{"formula": "SnO2 (P42/mnm) with P on 6.25% of the Sn sites (1.7×10²¹ cm⁻³)", "case": "periodic array of neutral dopants, at the undoped r2SCAN lattice, no spin-orbit coupling", "xc": "LAK on r2SCAN geometries", "remark": "not checked against measurements", "number of conduction electrons per impurity atom": 1}
{"formula": "SnO2 (P42/mnm) with F on 3.12% of the O sites (1.7×10²¹ cm⁻³)", "case": "periodic array of neutral dopants, at the undoped r2SCAN lattice, no spin-orbit coupling", "xc": "LAK on r2SCAN geometries", "remark": "not checked against measurements", "number of conduction electrons per impurity atom": 1}
{"formula": "7.6×10²⁰ cm⁻³ Bi-doped SiC (polytype 3C, F-43m, C-site dopant fraction 1.56%)", "case": "periodically repeated neutral dopants, lattice constants fixed at the undoped r2SCAN values, no SOC", "xc": "LAK on r2SCAN geometries", "remark": "not checked against measurements", "number of conduction electrons per impurity atom": 1}
{"formula": "1.85 at.% As-substituted Si (Fd-3m, impurity density 9.2×10²⁰ cm⁻³)", "case": "periodically repeated neutral dopants, lattice constants fixed at the undoped r2SCAN values, no SOC", "xc": "HSE06 on r2SCAN geometries", "remark": "not checked against measurements", "number of conduction electrons per impurity atom": 1, "computed forbidden energy gap of the dopant-free host [eV]": 1.149}